Computed values

[DFT (r2SCAN)] AlAsIn2P2 (P3m1), +1.5% biaxial strain in the (0001) plane: hole mass (harmonic mean over directions) = 0.220 m_e
[DFT (PBEsol)] Sc2Se2Te, 2D form, +3.6% biaxial strain in its plane: electron affinity = 4.59 eV